Simulation summary

crystal & theory & remark & valence-band offset (film minus the substrate) [eV] & conduction-band offset (film minus the substrate) [eV] \\
\hline
Pnma SnSe(100) on I-42m Cu2ZnSiTe4(103) & r²SCAN+rVV10 with HSE06 band edges & - & -0.18 & -0.08 \\
orthorhombic SnWO$_4$ (010)/rhombohedral MgTiO$_3$ (01$\bar{1}$2) heterostructure & r²SCAN+rVV10 with HSE06 band edges & - & 2.59 & -0.90 \\
orthorhombic CaSO$_4$ (100)/tetragonal Ba$_2$ZnN$_2$ (101) heterostructure & r²SCAN+rVV10 with HSE06 band edges & - & -5.24 & 1.79 \\
F-43m GaP(110) on F-43m SiGe(110) & r²SCAN+rVV10 & not checked against measurements & -0.77 & 0.32 \\
orthorhombic Sr$_2$Si (100)/4H SiC (10$\bar{1}$0) heterostructure & r²SCAN+rVV10 with HSE06 band edges & - & 1.24 & -1.11 \\
orthorhombic AlInN$_2$ (010) [wurtzite (10-10)]/rhombohedral Sr$_3$V$_2$O$_8$ (0001) heterostructure & r²SCAN+rVV10 with HSE06 band edges & - & 2.38 & -0.34 \\
SrZn$_2$As$_2$(10$\bar{1}$1) (P$\bar{3}$m1) on a potassium tetrachloroplatinate (111) (P4/mmm) substrate & r²SCAN+rVV10 with HSE06 band edges & - & 2.40 & 0.41 \\
C2/c CaGa4O7(20-1) on Pnma GeSe(100) & r²SCAN+rVV10 with HSE06 band edges & - & -2.73 & 0.42 \\
Fm-3m MgO(100) on P63mc BeO(10-10) & r²SCAN+rVV10 with HSE06 band edges & - & 0.48 & -2.42 \\
orthorhombic Sb$_2$Se$_3$ (100)/rhombohedral NaInS$_2$ (10$\bar{1}$4) heterostructure & r²SCAN+rVV10 with HSE06 band edges & - & 0.55 & -0.92 \\
TiO$_2$ (112) (I4$_1$/amd)/tetragonal BaO$_2$ (001) heterostructure & r²SCAN+rVV10 with HSE06 band edges & - & -2.42 & -2.69 \\
SiO$_2$ (101) (P4$_1$2$_1$2)/cubic Mg$_2$Sn (111) heterostructure & r²SCAN+rVV10 with HSE06 band edges & - & -6.03 & 1.49 \\